DFT results

* interface of Ga₀.₁₂₅In₀.₈₇₅Sb with Al₀.₃₇₅In₀.₆₂₅Sb, strained to InAs₀.₃₁₂₅Sb₀.₆₈₇₅ (110): HSE06+SOC calculated band gap of the first layer 0.107 eV